Calculated properties

NiO2F in C2221 by vdW-DF-C09 -> volume 9 Å³ per atom